Simulation summary

| Formula | Symmetry | Case | Method | Bader charge of Os (at the transition state) [e] | Magnetic moment of Os (at the transition state) [μB] | Relaxation volume (at the transition state) [Å³] | Shortest Os-N distance (at the transition state) [Å] | Shortest Os-C distance (at the transition state) [Å] | Shortest Os-Ti distance (at the transition state) [Å] |
|---|---|---|---|---|---|---|---|---|---|
| CNTi2 | I41/amd | migration of the Os interstitial, an ordered alloy | r²SCAN | 0.30 | 0 | 27.2 | 1.84 | 2.11 | 2.19 |